Simulation summary

compound & functional & closest C(ads)–N(surf) contact [Å] & closest C(ads)–Ti(surf) contact [Å] & closest O(ads)–Ti(surf) contact [Å] & C–H bond distance in the adsorbate [Å] & C–O bond distance in the adsorbate [Å] & O–H bond distance in the adsorbate [Å] \\
\hline
CHOH/TiN(100) with mixed N/Ti termination & rev-vdW-DF2 & 1.43 & 2.16 & 2.22 & 1.11 & 1.50 & 0.98 \\